Calculated properties

Within r2SCAN, an H atom (neighbours In at 1.81 Å (which has 3 O), In at 2.21 Å (5 O); nearest O at 2.70 and 2.77 Å) at an O vacancy holding one H (charge +1; as H on metal; the missing O was bonded to 3 In and 1 Zn; nearest metals In at 2.1 Å, In at 2.3 Å, In at 2.4 Å, Zn at 2.4 Å and Zn at 3.0 Å) in a-InGaZnO₄ (remark: such values missed their lab check, which had only other elements; a learned potential made the glass) is found to have a quadrupolar coupling C_Q(²H) of 0.049 MHz and an EFG asymmetry parameter η of 0.14.
An H atom (of a hydroxyl; nearest O at 0.971 and 2.31 Å; its O has Ga at 1.89 Å (which has 4 O), In at 2.28 Å (6 O)) at an O vacancy holding two H (charge +2; as one H on metal and a hydroxyl; the missing O was bonded to 1 In and 2 Ga; nearest metals Ga at 1.8 Å, Ga at 1.9 Å, In at 2.4 Å, Ga at 3.4 Å and In at 3.8 Å) in amorphous InGaO_x (In/Ga = 1/1) was studied in LAK on r2SCAN geometries (remark: such values missed their lab check, which had only other elements; a learned potential made the glass), where its quadrupolar coupling C_Q(²H) equals 0.284 MHz and its EFG asymmetry parameter η equals 0.05.
Within r2SCAN, an H atom (of a hydroxyl; nearest O at 0.968 and 2.22 Å; its O has Zn at 2.05 Å (which has 4 O), Zn at 2.09 Å (4 O), Zn at 2.13 Å (5 O)) at interstitial H (charge +1; as a hydroxyl; nearest metals Zn at 2.3 Å, Zn at 2.4 Å, Zn at 2.5 Å, Zn at 2.6 Å and Zn at 2.7 Å) in amorphous In-Zn oxide (In:Zn = 1:3) (remark: such values missed their lab check, which had only other elements; a learned potential made the glass) is found to have a quadrupolar coupling C_Q(²H) of 0.295 MHz and an EFG asymmetry parameter η of 0.01.
An H atom (of a hydroxyl; nearest O at 1.002 and 1.52 Å; its O has In at 2.16 Å (which has 6 O), Zn at 2.21 Å (5 O), In at 2.40 Å (5 O)) at interstitial H (charge -1; as a hydroxyl; nearest metals In at 2.6 Å, In at 2.6 Å, Zn at 2.7 Å, In at 2.8 Å and In at 2.8 Å) in amorphous multicomponent oxide with In, Ga and Zn cations in a mole ratio of 4:1:1 was studied in r2SCAN (remark: such values missed their lab check, which had only other elements; a learned potential made the glass; metals trap two of the electrons, and in HSE06 such forms are almost never as stable as charge +1), where its quadrupolar coupling C_Q(²H) equals 0.179 MHz and its EFG asymmetry parameter η equals 0.05.
Within LAK on r2SCAN geometries, an H atom (neighbours Zn at 1.76 Å (which has 3 O), In at 1.91 Å (5 O), In at 2.01 Å (5 O); nearest O at 2.49 and 2.57 Å) at an O vacancy holding one H (charge -1; as H on metal; the missing O was bonded to 2 In and 1 Zn; nearest metals In at 1.6 Å, In at 2.1 Å, In at 2.2 Å, Zn at 2.6 Å and Zn at 3.1 Å) in amorphous multicomponent oxide with In, Ga and Zn cations in a mole ratio of 3:1:1 (remark: such values missed their lab check, which had only other elements; a learned potential made the glass; it may ionize in a larger cell; metals trap two of the electrons, and in HSE06 such forms are almost never as stable as charge +1) is found to have a quadrupolar coupling C_Q(²H) of -0.049 MHz and an EFG asymmetry parameter η of 0.14.
An H atom (neighbours Ga at 1.59 Å (which has 4 O); nearest O at 2.46 and 2.59 Å) at an O vacancy holding one H (charge +1; as H on metal; the missing O was bonded to 3 Ga; nearest metals Ga at 1.8 Å, Ga at 2.0 Å, Ga at 2.3 Å, Ga at 3.1 Å and Ga at 3.2 Å) in a-Ga₂O₃ was studied in HSE06 on r2SCAN geometries (remark: such values missed their lab check, which had only other elements; a learned potential made the glass), where its quadrupolar coupling C_Q(²H) equals 0.067 MHz and its EFG asymmetry parameter η equals 0.14.
Within r2SCAN, an H atom (neighbours In at 1.97 Å (which has 5 O), In at 2.11 Å (5 O), Zn at 2.16 Å (4 O); nearest O at 2.61 and 2.65 Å) at an O vacancy holding one H (charge +1; as H on metal; the missing O was bonded to 2 In, 1 Ga and 1 Zn; nearest metals In at 2.1 Å, Zn at 2.2 Å, In at 2.2 Å, Ga at 2.5 Å and Zn at 3.0 Å) in amorphous multicomponent oxide with In, Ga and Zn cations in a mole ratio of 2:1:1 (remark: such values missed their lab check, which had only other elements; a learned potential made the glass) is found to have a quadrupolar coupling C_Q(²H) of 0.023 MHz and an EFG asymmetry parameter η of 0.71.
An H atom (neighbours In at 1.78 Å (which has 5 O), In at 2.07 Å (4 O), In at 2.35 Å (6 O); nearest O at 2.50 and 2.58 Å; H at 2.21 Å) at an O vacancy holding two H (charge 0; as two H on metals; the missing O was bonded to 3 In; nearest metals In at 2.0 Å, In at 2.2 Å, In at 2.3 Å, Ga at 3.0 Å and Zn at 3.1 Å) in amorphous multicomponent oxide with In, Ga and Zn cations in a mole ratio of 4:2:3 was studied in HSE06 on r2SCAN geometries (remark: such values missed their lab check, which had only other elements; a learned potential made the glass), where its quadrupolar coupling C_Q(²H) equals 0.066 MHz and its EFG asymmetry parameter η equals 0.25.
Within HSE06 on r2SCAN geometries, an H atom (of a hydroxyl; nearest O at 1.011 and 1.61 Å; its O has Zn at 2.04 Å (which has 5 O), Zn at 2.09 Å (4 O), In at 2.22 Å (6 O)) at an O vacancy holding two H (charge +2; as one H on metal and a hydroxyl; the missing O was bonded to 2 In and 1 Ga; nearest metals Ga at 1.7 Å, In at 2.1 Å, Zn at 3.2 Å, In at 3.3 Å and Zn at 3.4 Å) in amorphous In-Ga-Zn oxide (In:Ga:Zn = 5:1:6) (remark: such values missed their lab check, which had only other elements; a learned potential made the glass) is found to have a quadrupolar coupling C_Q(²H) of 0.170 MHz and an EFG asymmetry parameter η of 0.07.
An H atom (of a hydroxyl; nearest O at 0.966 and 2.09 Å; its O has In at 2.10 Å (which has 6 O), In at 2.17 Å (5 O)) at interstitial H (charge -1; as a hydroxyl; nearest metals In at 2.4 Å, In at 2.5 Å, In at 2.6 Å, Ga at 2.8 Å and In at 3.1 Å) in amorphous InGaO_x (In/Ga = 2/1) was studied in HSE06 on r2SCAN geometries (remark: such values missed their lab check, which had only other elements; a learned potential made the glass; the structure isn't a minimum in HSE06; it may ionize in a larger cell; metals trap two of the electrons, and in HSE06 such forms are almost never as stable as charge +1), where its quadrupolar coupling C_Q(²H) equals 0.299 MHz and its EFG asymmetry parameter η equals 0.07.
Within HSE06 on r2SCAN geometries, an H atom (neighbours Zn at 1.68 Å (which has 4 O), In at 1.79 Å (4 O); nearest O at 2.44 and 2.51 Å) at interstitial H (charge -1; as H on metal; nearest metals Zn at 1.7 Å, In at 1.8 Å, Zn at 2.7 Å, Zn at 2.8 Å and Zn at 2.8 Å) in amorphous In-Zn oxide (In:Zn = 1:1) (remark: such values missed their lab check, which had only other elements; a learned potential made the glass; usually not the lowest form at this charge) is found to have a quadrupolar coupling C_Q(²H) of 0.097 MHz and an EFG asymmetry parameter η of 0.07.
An H atom (of a hydroxyl; nearest O at 0.967 and 2.45 Å; its O has In at 2.21 Å (which has 6 O), In at 2.28 Å (6 O)) at an O vacancy holding two H (charge +2; as one H on metal and a hydroxyl; the missing O was bonded to 2 In and 2 Zn; nearest metals In at 2.0 Å, Zn at 2.1 Å, In at 2.7 Å, Zn at 3.3 Å and Zn at 3.4 Å) in amorphous InZnO_x (In/Zn = 2/1) was studied in LAK on r2SCAN geometries (remark: such values missed their lab check, which had only other elements; a learned potential made the glass), where its quadrupolar coupling C_Q(²H) equals 0.305 MHz and its EFG asymmetry parameter η equals 0.01.
Within LAK on r2SCAN geometries, an H atom (neighbours Zn at 1.69 Å (which has 3 O), Zn at 1.72 Å (3 O); nearest O at 2.66 and 2.77 Å) at interstitial H (charge -1; as H on metal; nearest metals Zn at 1.7 Å, Zn at 1.7 Å, Zn at 2.7 Å, In at 2.9 Å and Zn at 3.0 Å) in amorphous In-Ga-Zn oxide (In:Ga:Zn = 1:1:2) (remark: such values missed their lab check, which had only other elements; a learned potential made the glass; usually not the lowest form at this charge) is found to have a quadrupolar coupling C_Q(²H) of 0.047 MHz and an EFG asymmetry parameter η of 0.60.
An H atom (of a hydroxyl; nearest O at 0.981 and 1.69 Å; its O has Zn at 1.91 Å (which has 5 O), In at 2.10 Å (5 O)) at interstitial H (charge -1; as a hydroxyl; nearest metals Zn at 2.4 Å, In at 2.7 Å, Ga at 2.7 Å, Zn at 2.7 Å and In at 2.8 Å) in amorphous multicomponent oxide with In, Ga and Zn cations in a mole ratio of 1:3:2 was studied in HSE06 on r2SCAN geometries (remark: such values missed their lab check, which had only other elements; a learned potential made the glass; metals trap two of the electrons, and in HSE06 such forms are almost never as stable as charge +1; includes a lasting rearrangement of the glass), where its quadrupolar coupling C_Q(²H) equals 0.236 MHz and its EFG asymmetry parameter η equals 0.07.
An H atom (neighbours Ga at 1.59 Å (which has 4 O); nearest O at 2.51 and 2.52 Å) at an O vacancy holding two H (charge 0; as two H on metals; the missing O was bonded to 1 In and 3 Ga; nearest metals Ga at 2.1 Å, Ga at 2.1 Å, In at 2.3 Å, Ga at 2.8 Å and In at 3.5 Å) in amorphous In-Ga oxide (In:Ga = 1:5) was studied in HSE06 on r2SCAN geometries (remark: such values missed their lab check, which had only other elements; a learned potential made the glass), where its quadrupolar coupling C_Q(²H) equals 0.065 MHz and its EFG asymmetry parameter η equals 0.04.
An H atom (of a hydroxyl; nearest O at 0.972 and 2.36 Å; its O has In at 2.17 Å (which has 6 O), In at 2.21 Å (6 O), In at 2.63 Å (5 O)) at an O vacancy holding two H (charge +2; as one H on metal and a hydroxyl; the missing O was bonded to 2 In, 1 Ga and 1 Zn; nearest metals Zn at 2.0 Å, Ga at 2.1 Å, In at 2.5 Å, In at 2.9 Å and Ga at 3.2 Å) in amorphous multicomponent oxide with In, Ga and Zn cations in a mole ratio of 1:2:1 was studied in HSE06 on r2SCAN geometries (remark: such values missed their lab check, which had only other elements; a learned potential made the glass), where its quadrupolar coupling C_Q(²H) equals 0.284 MHz and its EFG asymmetry parameter η equals 0.02.
An H atom (neighbours In at 1.80 Å (which has 4 O), Zn at 1.80 Å (4 O); nearest O at 2.48 and 2.55 Å) at interstitial H (charge -1; as H on metal; nearest metals In at 1.8 Å, Zn at 1.8 Å, In at 3.0 Å, Zn at 3.1 Å and Zn at 3.2 Å) in amorphous multicomponent oxide with In, Ga and Zn cations in a mole ratio of 2:1:2 was studied in r2SCAN (remark: such values missed their lab check, which had only other elements; a learned potential made the glass; usually not the lowest form at this charge), where its quadrupolar coupling C_Q(²H) equals 0.041 MHz and its EFG asymmetry parameter η equals 0.79.
Within HSE06 on r2SCAN geometries, an H atom (of a hydroxyl; nearest O at 1.005 and 1.68 Å; its O has In at 2.21 Å (which has 6 O), In at 2.33 Å (6 O), In at 2.44 Å (5 O)) at interstitial H (charge +1; as a hydroxyl; nearest metals In at 2.5 Å, In at 2.6 Å, In at 2.7 Å, In at 2.7 Å and In at 3.0 Å) in amorphous multicomponent oxide with In, Ga and Zn cations in a mole ratio of 5:1:3 (remark: such values missed their lab check, which had only other elements; a learned potential made the glass) is found to have a quadrupolar coupling C_Q(²H) of 0.181 MHz and an EFG asymmetry parameter η of 0.10.
Within LAK on r2SCAN geometries, an H atom (neighbours Ga at 1.54 Å (which has 3 O); nearest O at 2.35 and 2.60 Å) at interstitial H (charge -1; as H on metal; nearest metals Ga at 1.5 Å, Ga at 2.5 Å, In at 2.6 Å, In at 3.0 Å and In at 3.1 Å) in amorphous multicomponent oxide with In, Ga and Zn cations in a mole ratio of 2:2:1 (remark: such values missed their lab check, which had only other elements; a learned potential made the glass; usually not the lowest form at this charge; includes a lasting rearrangement of the glass) is found to have a quadrupolar coupling C_Q(²H) of 0.087 MHz and an EFG asymmetry parameter η of 0.06.
An H atom (neighbours Ga at 1.63 Å (which has 2 O), Ga at 1.70 Å (5 O); nearest O at 2.37 and 2.51 Å) at an O vacancy holding one H (charge -1; as H on metal; the missing O was bonded to 3 Ga; nearest metals Ga at 1.3 Å, Ga at 2.0 Å, Ga at 2.4 Å, Ga at 3.0 Å and Ga at 3.5 Å) in amorphous GaZnO_x (Ga/Zn = 5/1) was studied in HSE06 on r2SCAN geometries (remark: such values missed their lab check, which had only other elements; a learned potential made the glass; metals trap two of the electrons, and in HSE06 such forms are almost never as stable as charge +1), where its quadrupolar coupling C_Q(²H) equals 0.110 MHz and its EFG asymmetry parameter η equals 0.09.
Within LAK on r2SCAN geometries, an H atom (of a hydroxyl; nearest O at 0.970 and 2.76 Å; its O has Zn at 1.98 Å (which has 4 O), Zn at 2.02 Å (4 O), Zn at 2.06 Å (4 O)) at interstitial H (charge -1; as a hydroxyl; nearest metals Zn at 2.5 Å, Zn at 2.5 Å, Zn at 2.6 Å, Zn at 2.6 Å and Zn at 3.1 Å) in amorphous Ga-Zn oxide (Ga:Zn = 1:5) (remark: such values missed their lab check, which had only other elements; a learned potential made the glass; metals trap two of the electrons, and in HSE06 such forms are almost never as stable as charge +1; includes a lasting rearrangement of the glass) is found to have a quadrupolar coupling C_Q(²H) of 0.288 MHz and an EFG asymmetry parameter η of 0.02.
An H atom (neighbours Zn at 1.58 Å (which has 2 O), Zn at 1.69 Å (3 O); nearest O at 2.47 and 2.68 Å) at interstitial H (charge -1; as H on metal; nearest metals Zn at 1.6 Å, Zn at 1.7 Å, Zn at 2.4 Å, Zn at 2.8 Å and Ga at 3.5 Å) in amorphous GaZnO_x (Ga/Zn = 2/1) was studied in LAK on r2SCAN geometries (remark: such values missed their lab check, which had only other elements; a learned potential made the glass; usually not the lowest form at this charge; includes a lasting rearrangement of the glass), where its quadrupolar coupling C_Q(²H) equals 0.068 MHz and its EFG asymmetry parameter η equals 0.52.
An H atom (neighbours Ga at 1.56 Å (which has 3 O); nearest O at 2.76 and 2.77 Å) at an O vacancy holding two H (charge +2; as one H on metal and a hydroxyl; the missing O was bonded to 3 Ga; nearest metals Ga at 1.8 Å, Ga at 2.4 Å, Ga at 2.8 Å, Ga at 2.9 Å and Ga at 3.1 Å) in amorphous multicomponent oxide with In, Ga and Zn cations in a mole ratio of 1:4:1 was studied in r2SCAN (remark: such values missed their lab check, which had only other elements; a learned potential made the glass), where its quadrupolar coupling C_Q(²H) equals 0.076 MHz and its EFG asymmetry parameter η equals 0.05.
An H atom (of a hydroxyl; nearest O at 0.968 and 2.55 Å; its O has In at 2.14 Å (which has 6 O), In at 2.31 Å (6 O)) at interstitial H (charge -1; as a hydroxyl; nearest metals In at 2.6 Å, Ga at 2.8 Å, Ga at 2.8 Å, In at 2.9 Å and Ga at 3.0 Å) in amorphous InGaO_x (In/Ga = 3/1) was studied in HSE06 on r2SCAN geometries (remark: such values missed their lab check, which had only other elements; a learned potential made the glass; it may ionize in a larger cell; metals trap two of the electrons, and in HSE06 such forms are almost never as stable as charge +1), where its quadrupolar coupling C_Q(²H) equals 0.300 MHz and its EFG asymmetry parameter η equals 0.02.